Within r²SCAN+rVV10, the Ru-Pd compound RuPd₅ in P6̄2m, no. 189 (uniaxial [112̄0] strain of +3%, laterally clamped) is found to have an electronic DOS in a window of about ±0.2 eV centered on the Fermi energy of 1.884 states/eV per atom, a strain energy of 11.64 meV per atom and an axial stress under uniaxial loading (tensile positive) of 8.148 GPa.
Within MS2, the Ba-Sr-Cu compound BaSr₂Cu in P4mm, no. 99 is found to have an electronic DOS in a window of about ±0.2 eV centered on the Fermi energy of 1.044 states/eV per atom.
TaWSe₃Te in P3m1, no. 156 was studied in PBEsol+SOC, where its electronic DOS in a window of about ±0.2 eV centered on the Fermi energy equals 0.494 states/eV per atom.
Within SCAN+rVV10, iridium silicide (Ir₂Si) in Fm3̄m, no. 225 is found to have an electronic DOS in a window of about ±0.2 eV centered on the Fermi energy of 0.764 states/eV per atom and an average band velocity magnitude at EF of 7.202 10⁵ m/s.
the V-Nb compound V₄Nb in R3̄m, no. 166 (at p = 12 GPa) was studied in LDA, where its electronic DOS in a window of about ±0.2 eV centered on the Fermi energy equals 1.608 states/eV per atom.
Within WC, MgNi2Al in P4/mmm (+2.25% uniaxial strain along [110], other dimensions held) is found to have an electronic DOS in a window of about ±0.2 eV centered on the Fermi energy of 0.545 states/eV per atom and an average band velocity magnitude at EF of 4.928 10⁵ m/s.
Within PBEsol, the In-Al compound In₇Al in Fm3̄m, no. 225 (remark: doubtful) is found to have an electronic DOS in a window of about ±0.2 eV centered on the Fermi energy of 0.463 states/eV per atom.
the W-Mn-Cr compound W₂MnCr₃ in Amm2, no. 38 was studied in optB88-vdW, where its electronic DOS in a window of about ±0.2 eV centered on the Fermi energy equals 0.993 states/eV per atom.
Within r²SCAN-L, A15 Nb₃Rh (biaxial ε∥ = +1.5%, (001) plane) is found to have an electronic DOS in a window of about ±0.2 eV centered on the Fermi energy of 0.749 states/eV per atom, a strain energy of 9.598 meV per atom and an average in-plane stress (σxx + σyy)/2 (tensile > 0) of 6.045 GPa.
Rh2CuGe in Fm-3m was studied in optB86b-vdW, where its electronic DOS in a window of about ±0.2 eV centered on the Fermi energy equals 0.392 states/eV per atom and its average band velocity magnitude at EF equals 5.116 10⁵ m/s.
Within rev-vdW-DF2, 1T-PdSe₂ ([0001] axis strained uniaxially by -2%) is found to have an electronic DOS in a window of about ±0.2 eV centered on the Fermi energy of 0.420 states/eV per atom, an average band velocity magnitude at EF of 5.467 10⁵ m/s, a strain energy of 1.273 meV per atom and an axial stress under uniaxial loading (tensile positive) of -1.004 GPa.
Within PBEsol, lithium silicide (Li₂Si) in R3̄m, no. 166 is found to have an electronic DOS in a window of about ±0.2 eV centered on the Fermi energy of 0.177 states/eV per atom, a free-carrier plasma energy averaged over all directions of 4.135 eV, a bare in-plane plasma frequency ωp,ab of 4.729 eV, a c-axis Drude plasma frequency of 2.559 eV, a ⟨ρλ⟩ (orientational average) of 22.52 10⁻¹⁶ Ω m² and a ρ0λ within the basal plane of 17.26 10⁻¹⁶ Ω m².
Within AM05, Si₂GeSn in R3m, no. 160 (biaxial ε∥ = +1.6%, (0001) plane) is found to have an electronic DOS in a window of about ±0.2 eV centered on the Fermi energy of 0.033 states/eV per atom.
the Y-Mn-Co compound YMnCo₄ in F4̄3m, no. 216 was studied in HSE06, where its electronic DOS in a window of about ±0.2 eV centered on the Fermi energy equals 0.323 states/eV per atom, its spin polarization ratio near the Fermi energy equals 5.56 % and its largest local spin magnetic moment μ_spin equals 4.213 Bohr magnetons.
Within PBEsol, the Ir-Cu compound IrCu₈ in I4/mmm, no. 139 (uniaxial [110] strain of +1.5%, laterally clamped) is found to have an electronic DOS in a window of about ±0.2 eV centered on the Fermi energy of 0.480 states/eV per atom, a strain energy of 1.880 meV per atom and an axial stress under uniaxial loading (tensile positive) of 3.278 GPa.
Ga2Al2N3As in Pmm2 was studied in PBEsol, where its electronic DOS in a window of about ±0.2 eV centered on the Fermi energy equals 0.124 states/eV per atom.
Ru₂Ti₂CN in Pm, no. 6 was studied in r2SCAN, where its electronic DOS in a window of about ±0.2 eV centered on the Fermi energy equals 0.624 states/eV per atom, its free-carrier plasma energy averaged over all directions equals 2.527 eV and its ⟨ρλ⟩ (orientational average) equals 18.27 10⁻¹⁶ Ω m².
Within optB88-vdW, the Ti-Pt-Ga compound TiPtGa in P6₃/mmc, no. 194 is found to have an electronic DOS in a window of about ±0.2 eV centered on the Fermi energy of 0.621 states/eV per atom.
Within HSE06, Si₅C₃ in Amm2, no. 38 (at p = 4 GPa) is found to have an electronic DOS in a window of about ±0.2 eV centered on the Fermi energy of 0.251 states/eV per atom.
Mg2BiS in R-3m was studied in AM05, where its electronic DOS in a window of about ±0.2 eV centered on the Fermi energy equals 0.227 states/eV per atom and its average band velocity magnitude at EF equals 8.979 10⁵ m/s.
W2TiSi2C5 in R3m (+1% uniaxial strain along [0001]) was studied in optB86b-vdW, where its electronic DOS in a window of about ±0.2 eV centered on the Fermi energy equals 0.363 states/eV per atom.
the V-Sn compound VSn in P2₁3, no. 198 was studied in LAK, where its electronic DOS in a window of about ±0.2 eV centered on the Fermi energy equals 0.657 states/eV per atom and its relative energy E_rel (reference: P6/mmm structure) equals 221.0 meV per atom.
Within SCAN, ZrNbP2 in R3m is found to have an electronic DOS in a window of about ±0.2 eV centered on the Fermi energy of 0.556 states/eV per atom and an average band velocity magnitude at EF of 4.238 10⁵ m/s.
hafnium vanadium carbide (Hf₃VC₄) in Pm3̄m, no. 221 was studied in vdW-DF-cx, where its electronic DOS in a window of about ±0.2 eV centered on the Fermi energy equals 0.330 states/eV per atom.
the Sc-Cu-Al compound ScCu₂Al₃ in P6/mmm, no. 191 was studied in LDA (VWN), where its electronic DOS in a window of about ±0.2 eV centered on the Fermi energy equals 0.298 states/eV per atom.
L12 TiCo₃ in Pm3̄m, no. 221 (biaxial ε∥ = -1.5%, (001) plane) was studied in LDA (VWN), where its electronic DOS in a window of about ±0.2 eV centered on the Fermi energy equals 1.493 states/eV per atom, its average band velocity magnitude at EF equals 2.258 10⁵ m/s and its largest local spin magnetic moment μ_spin equals 0.000 Bohr magnetons.
Within mBEEF, the Nb-Mo compound Nb₅Mo₃ in P4/mmm, no. 123 (at p = 4.5 GPa) is found to have an electronic DOS in a window of about ±0.2 eV centered on the Fermi energy of 0.680 states/eV per atom.
Within PBEsol, silver indium telluride (AgInTe₂) in R3̄m, no. 166 (lattice fixed to that of AgBiTe₂) (remark: doubtful) is found to have an electronic DOS in a window of about ±0.2 eV centered on the Fermi energy of 0.555 states/eV per atom.
yttrium platinum germanide (YPt₂Ge₂) in I4/mmm, no. 139 was studied in OFR2, where its electronic DOS in a window of about ±0.2 eV centered on the Fermi energy equals 0.515 states/eV per atom.
Within AM05, CaNi3ZnAl in P2/m is found to have an electronic DOS in a window of about ±0.2 eV centered on the Fermi energy of 0.561 states/eV per atom.
In₃GaN₂As₂ in Cmm2, no. 35 was studied in N12, where its electronic DOS in a window of about ±0.2 eV centered on the Fermi energy equals 0.167 states/eV per atom.
Within r2SCAN, titanium ruthenium boride (Ti₂Ru₆B) in Fm3̄m, no. 225 is found to have an electronic DOS in a window of about ±0.2 eV centered on the Fermi energy of 1.124 states/eV per atom.